Simulation summary

CoCu (No. 187) by RPBE → density of states within about 0.2 eV of the Fermi level 0.950 states/eV per atom, mean Fermi velocity 3.322 10⁵ m/s, spin polarisation near the Fermi level -65.70 %, largest spin moment on one atom 1.651 μB
MoSi<sub>2</sub>, (001) slab, ≈8 Å thick, Si → Al substitution at the outermost Si sites by DFT (LDA) → density of states within about 0.2 eV of the Fermi level 0.730 states/eV per atom
IMoP (No. 186), two-dimensional crystal, 1-layer by DFT (LDA) (remark: doubtful) → density of states within about 0.2 eV of the Fermi level 0.518 states/eV per atom
InSc<sub>2</sub> (No. 194), (11-20) facet, 7.6 Å thick by PBE+D2 → density of states within about 0.2 eV of the Fermi level 1.419 states/eV per atom
Cu, (001) slab, ≈7 Å thick, Cu → Al substitution at the outermost Cu sites by r2SCAN+D3(BJ) → density of states within about 0.2 eV of the Fermi level 0.464 states/eV per atom
cubic NZr, (110) facet, 6.5 Å thick by DFT-PBEsol → density of states within about 0.2 eV of the Fermi level 0.488 states/eV per atom
MoTi (No. 65), (100) facet, 11.1 Å thick by DFT (LDA) → density of states within about 0.2 eV of the Fermi level 1.251 states/eV per atom
AsIn<sub>3</sub>Sb<sub>2</sub> (No. 164), (11-20) facet, 4.1 Å thick by DFT-PBEsol (remark: doubtful) → density of states within about 0.2 eV of the Fermi level 0.090 states/eV per atom
GeMoSi<sub>5</sub>W<sub>2</sub> (No. 42), (010) facet, 13.6 Å thick by DFT (LDA) → density of states within about 0.2 eV of the Fermi level 0.452 states/eV per atom
rhombohedral Bi (R-3m), (11-20) surface, 9.0 Å film by DFT-PBEsol (remark: doubtful) → density of states within about 0.2 eV of the Fermi level 0.266 states/eV per atom
GeHfSi<sub>3</sub>Ti (No. 5) by RPBE → density of states within about 0.2 eV of the Fermi level 0.333 states/eV per atom
MnP-type GeNi by DFT-PBEsol → density of states within about 0.2 eV of the Fermi level 0.300 states/eV per atom
NbO<sub>4</sub>V (No. 119), (100) facet, 7.8 Å thick by DFT-PBE → density of states within about 0.2 eV of the Fermi level 0.442 states/eV per atom, spin polarisation near the Fermi level 94.18 %, largest spin moment on one atom 1.827 μB
1T-CrTe<sub>2</sub>, two-dimensional crystal, N = 4 layers by vdW-DF → density of states within about 0.2 eV of the Fermi level 0.523 states/eV per atom, spin polarisation near the Fermi level 44.74 %, largest spin moment on one atom 2.757 μB
Ni, (0001) slab, ≈8 Å thick, Ni → Pd substitution at the outermost Ni sites by DFT-r2SCAN → density of states within about 0.2 eV of the Fermi level 0.914 states/eV per atom, spin polarisation near the Fermi level -60.63 %, largest spin moment on one atom 0.892 μB
WMoSi4, (010) film, about 8 Å thick ({001} on the underlying tetragonal axes), with Al for the outermost Si by DFT-PBE (remark: doubtful) → density of states within about 0.2 eV of the Fermi level 0.777 states/eV per atom